Hg2SiS4 (space group I-42m), (101) surface, 10.1 Å film | DFT (LDA) | E_vac − E_VBM: 6.26 eV
α-PbO2-type magnesium fluoride, (010) face, 8.3 Å film | DFT-PBEsol | E_vac − E_VBM: 8.61 eV